[r2SCAN] Ba2Pt4CuGe3 (space group P-4m2): magnitude of the Cu quadrupole coupling constant = 7.22 MHz, highest pure quadrupole resonance frequency of copper = 3.61 MHz
[r2SCAN] RbK2CuF8 (space group P2/m): magnitude of the K quadrupole coupling constant = 1.97 MHz, highest pure quadrupole resonance frequency of potassium = 0.988 MHz, Cu-site Vzz = -14.9 ×10²¹ V/m², asymmetry parameter of the electric field gradient at Cu = 0.08, magnitude of the Cu quadrupole coupling constant = 79.2 MHz, highest pure quadrupole resonance frequency of copper = 39.6 MHz
[r2SCAN] LuAuAl (space group P-62m): magnitude of the Al quadrupole coupling constant = 2.63 MHz, highest pure quadrupole resonance frequency of aluminum = 0.784 MHz
[r2SCAN] AgPbScF6 (space group P-31c): magnitude of the Sc quadrupole coupling constant = 2.91 MHz, highest pure quadrupole resonance frequency of scandium = 0.623 MHz, F-site Vzz = -4.10 ×10²¹ V/m², asymmetry parameter of the electric field gradient at F = 0.65
[r2SCAN+rVV10] SrGeTe3 (space group P21/c): magnitude of the Ge quadrupole coupling constant = 30.5 MHz, highest pure quadrupole resonance frequency of germanium = 4.96 MHz
[r2SCAN] CrZn4 (space group I4/m): magnitude of the Zn quadrupole coupling constant = 5.77 MHz, highest pure quadrupole resonance frequency of zinc = 1.61 MHz
[r2SCAN+rVV10] C18H19NO (space group P-1): magnitude of the N quadrupole coupling constant = 5.08 MHz, highest pure quadrupole resonance frequency of nitrogen = 4.80 MHz
[r2SCAN+rVV10] CsZnUTe3 (space group Cmcm): magnitude of the Zn quadrupole coupling constant = 9.44 MHz, highest pure quadrupole resonance frequency of zinc = 2.77 MHz
[r2SCAN] BaZn2Ti2O7 (space group Imm2): magnitude of the Zn quadrupole coupling constant = 10.9 MHz, highest pure quadrupole resonance frequency of zinc = 3.09 MHz, Ti-site Vzz = 4.95 ×10²¹ V/m², asymmetry parameter of the electric field gradient at Ti = 0.66, magnitude of the Ti quadrupole coupling constant = 29.5 MHz, highest pure quadrupole resonance frequency of titanium = 6.04 MHz
[r2SCAN+U] CaY2MoO6 (space group P1): magnitude of the Mo quadrupole coupling constant = 5.79 MHz, highest pure quadrupole resonance frequency of molybdenum = 1.71 MHz
[r2SCAN] Ca3LaRhO6 (space group R-3c): magnitude of the O quadrupole coupling constant = 5.24 MHz, highest pure quadrupole resonance frequency of oxygen = 1.54 MHz
[r2SCAN] Y5Co2Pd (space group I4/mcm): magnitude of the Pd quadrupole coupling constant = 92.4 MHz, highest pure quadrupole resonance frequency of palladium = 26.5 MHz
[r2SCAN] SrNiPdAs2 (space group I-4m2): magnitude of the Ni quadrupole coupling constant = 4.47 MHz, highest pure quadrupole resonance frequency of nickel = 2.23 MHz, As-site Vzz = 15.2 ×10²¹ V/m², asymmetry parameter of the electric field gradient at As = 0.17, magnitude of the As quadrupole coupling constant = 114 MHz, highest pure quadrupole resonance frequency of arsenic = 57.3 MHz
[r2SCAN] Rb2SnO2S (space group Cmcm): magnitude of the S quadrupole coupling constant = 20.0 MHz, highest pure quadrupole resonance frequency of sulfur = 10.0 MHz
[r2SCAN] LaNiSn2 (space group Cmcm): magnitude of the Ni quadrupole coupling constant = 4.17 MHz, highest pure quadrupole resonance frequency of nickel = 2.08 MHz
[r2SCAN] BaZnInGa2 (space group Imm2): magnitude of the Zn quadrupole coupling constant = 4.60 MHz, highest pure quadrupole resonance frequency of zinc = 1.25 MHz, In-site Vzz = -11.5 ×10²¹ V/m², asymmetry parameter of the electric field gradient at In = 0.02, magnitude of the In quadrupole coupling constant = 214 MHz, highest pure quadrupole resonance frequency of indium = 35.7 MHz